Computed values

- Pb2SiGeO6 (Fm-3m, No. 225): AM05 (remark: doubtful) static dielectric constant ε_0 86.6
- GaAl2Li3O6 (Cm, No. 8): DFT (r2SCAN) static dielectric constant ε_0 8.2
- MgSr2S2I2 (I4/mmm, No. 139): N12 static dielectric constant ε_0 16.5
- CuSr2AsO (P21/m, No. 11): DFT (PBEsol) (remark: doubtful) static dielectric constant ε_0 19.8
- Zn3As2O6 (P21/c): DFT (PBEsol) static dielectric constant ε_0 7.7
- Cd2SiGeP3As (P1, No. 1): DFT (PBEsol) (remark: doubtful) static dielectric constant ε_0 15.1
- Mg2SrF6 (P-31m, No. 162): DFT (PBEsol) static dielectric constant ε_0 6.2
- SnRaLi2Se4 (I-42m, No. 121): DFT (PBEsol) static dielectric constant ε_0 10.2
- InCdRbBr6 (P312, No. 149): DFT (PBEsol) static dielectric constant ε_0 7.4
- monoclinic TaInO4: DFT (PBEsol) static dielectric constant ε_0 17.6
- BiSbSi2O7 (C2, No. 5): DFT (PBEsol) static dielectric constant ε_0 18.7
- BiCa2PO6 (Cmc21, No. 36): DFT (PBEsol) static dielectric constant ε_0 12.2